Simulation summary

At the PBEsol ΔSCF on r2SCAN geometries level, the $\mathrm{Al_{Ga}}$–$\mathrm{Li_{Zn}}$ pair in indium gallium zinc oxide (InGaZnO$_4$) (space group P2/m, No. 10) (Ga and Zn ordered in rows, charge -1, atom: O with 1 Ga at 1.85 Å, 1 Zn at 1.95 Å, 1 Al at 1.98 Å and 1 Li at 1.99 Å, 2.0 Å from the defect) (remark: such values missed their lab check) shows an oxygen 1s core-electron binding energy minus its value at the same site in the defect-free lattice of -0.62 eV and an O 1s BE shift referenced to the mean over O sites in the pristine host of -0.52 eV.